Simulation summary

Q: What does PBE give for TaCr2 (P63/mmc)?
A: The modulus of elasticity in shear is 87 GPa and the modulus of elasticity is 233 GPa.